Calculated properties

With ωB97M-V//ωB97X-D3(BJ), we obtain for gaseous In(SiCl3)Cl2 (name: dichloro(trichlorosilyl)indium) a Cl 3p share of the orbital emptied by vertical ionization of 65 %, a Si 3p share of the orbital emptied by vertical ionization of 12 %, a In 5s share of the orbital emptied by vertical ionization of 6 %, a In 5p share of the orbital emptied by vertical ionization of 6 %, a Si 3s share of the orbital emptied by vertical ionization of 5 % and a share of the orbital emptied by vertical ionization that lies outside the free atoms' occupied shells of 5 %.